Simulation summary

With transition-state theory on rev-vdW-DF2//r2SCAN+rVV10, we obtain for tetrakis(dimethylamido)hafnium adsorbed on a full inhibitor layer of 1-hexyne (bound by BuCCH + OH* → C6H9* + H2O; 5.0 per nm²), less one molecule per cell, on amorphous HfO$_2$ film surface with an areal OH density of 6.7/nm² (1.19 nm² supercell) (remark: not checked against measurements; one patch of a glass that a learned potential made; with estimated vibrations) a common logarithm of k$_{des}$ in s⁻¹ for the molecularly adsorbed species leaving intact at 150 °C of 12.2. Calculations on tricarbonyl(trimethylenemethane)ruthenium adsorbed on Cu(100) + ½ ML Cl (4-fold hollow, c(2×2)) (1.01 nm² supercell) with transition-state theory on r2SCAN+rVV10 (remark: not checked against measurements) yield a common logarithm of k$_{des}$ in s⁻¹ for the molecularly adsorbed species leaving intact at 150 °C of 12.5. Calculations on Mo(CO)6 adsorbed on a full inhibitor layer of 1-octanethiol (bound by OctSH → C8H17S* + ½ H2; 5.6 per nm²), less one molecule per cell, on bare TiN(100) (1.78 nm² cell) with transition-state theory on r2SCAN+rVV10 (remark: not checked against measurements; its electronic state is in doubt; the reference layer relaxed to a lower form; with estimated vibrations) yield a common logarithm of k$_{des}$ in s⁻¹ for the molecularly adsorbed species leaving intact at 150 °C of 12.5. Calculations on tricarbonyl(trimethylenemethane)ruthenium adsorbed on a full inhibitor layer of butanethiol (bound by BuSH → C4H9S* + ½ H2; 5.0 per nm²) on Mo(110), with half a layer of O in threefold hollows (2×1) (1.82 nm² cell) with transition-state theory on r2SCAN+rVV10 (remark: not checked against measurements; with estimated vibrations) yield a common logarithm of k$_{des}$ in s⁻¹ for the molecularly adsorbed species leaving intact at 150 °C of 12.2. Calculations on tetrakis(dimethylamido)hafnium adsorbed on a full inhibitor layer of butyltrihydroxysilane (bound by Si(nBu)(OH)3 → SiC4H11O3* + ½ H2; 5.1 per nm²), less one molecule per cell, on clean Ru(0001) surface (1.57 nm² supercell) with transition-state theory on optB88-vdW//r2SCAN+rVV10 (remark: not checked against measurements; the reference layer relaxed to a lower form; with estimated vibrations) yield a common logarithm of k$_{des}$ in s⁻¹ for the molecularly adsorbed species leaving intact at 150 °C of 10.5 and a common logarithm of k$_{des}$ in s⁻¹ for the molecularly adsorbed species leaving intact at 250 °C of 12.1. With transition-state theory on optB88-vdW//r2SCAN+rVV10, we obtain for ZrCl4 adsorbed on a full inhibitor layer of butanethiol (bound by BuSH → C4H9S* + ½ H2; 6.1 per nm²) on clean W(110) surface (1.48 nm² supercell) (remark: not checked against measurements; with estimated vibrations) a common logarithm of k$_{des}$ in s⁻¹ for the molecularly adsorbed species leaving intact at 150 °C of 11.7 and a common logarithm of k$_{des}$ in s⁻¹ for the molecularly adsorbed species leaving intact at 250 °C of 12.6. With transition-state theory on optB88-vdW//r2SCAN+rVV10, we obtain for HfCl4 adsorbed on a full inhibitor layer of octylphosphonic acid (bound by OctPO3H2 + NH2* → PC8H18O3* + NH3; 4.3 per nm²), less one molecule per cell, on amorphous Si3N4 with 4.3 NH2 and 4.3 NH per nm² (1.16 nm² cell) (remark: not checked against measurements; one patch of a glass that a learned potential made; the reference layer relaxed to a lower form; the slab has a lower form; with estimated vibrations) a common logarithm of k$_{des}$ in s⁻¹ for the molecularly adsorbed species leaving intact at 150 °C of 11.9 and a common logarithm of k$_{des}$ in s⁻¹ for the molecularly adsorbed species leaving intact at 250 °C of 12.8.